compound; symmetry; method; G_VRH [GPa]; modulus of elasticity (Hill average) [GPa]; single-crystal elastic constant C11 [GPa]; single-crystal elastic constant C12 [GPa]; single-crystal elastic constant C13 [GPa]; single-crystal elastic constant C33 [GPa]
IrCo8; I4/mmm; PET-OMat-S (machine-learned potential); 96.13; 241.6; 328.6; 43.00; 127.1; 236.0
copper(I) perrhenate (CuReO4); I4_1cd; MACE-MPA-0+D3(BJ) (machine-learned potential); 10.66; 29.43; 60.15; 20.76; 39.63; 56.51